{"compound": "Sc4Al3N7", "space_group": "Cm", "system": "neutral Sc vacancy (site 1 of 4), 42-atom cell, from the pure elements", "method": "SevenNet-0 (machine-learned potential)", "defect formation energy [eV]": 6.96}
{"compound": "CaW₂B₆", "space_group": "Immm, orthorhombic", "system": "neutral antisite Ca on the W sublattice, 27-atom supercell, referenced to the pure elements", "method": "rev-vdW-DF2", "remark": "doubtful: it includes the strain energy of another functional's geometry", "defect formation energy [eV]": 3.57}
{"compound": "RbNa₂Bi", "space_group": "Pmmn, orthorhombic", "method": "PET-OMat-S (machine-learned potential)", "lowest optical phonon at the zone centre (negative if imaginary) [cm⁻¹]": 37.17}
{"compound": "RuAl₂", "space_group": "I4/mmm, tetragonal", "method": "DFT-r2SCAN", "volume [Å³/atom]": 13.7}
{"compound": "La₂Hf₂O₅Se₂", "space_group": "I4/mmm, tetragonal", "system": "(101) surface, film 4.0 angstroms in thickness", "method": "DFT-r2SCAN", "computed smallest direct gap [eV]": 2.876}
{"compound": "CoRhF₆", "space_group": "R-3, rhombohedral", "system": "(11-20) surface, film 7.4 angstroms in thickness", "method": "DFT-HSE06", "electron affinity [eV]": 7.23}
{"compound": "Ca₃CoRhO₆", "space_group": "R-3c, rhombohedral", "lab value": "ordered moment = 3.7 μB (for Co, along c, ordered trigonal prismatic Co site, neutron diffraction)", "method": "optPBE-vdW", "largest spin moment on one atom [μB]": 2.687}
{"compound": "RhPdNiAl", "space_group": "F-43m", "system": "(110) surface, 4.2 Å film", "method": "DFT-r2SCAN", "net moment [μB/atom]": 0.37}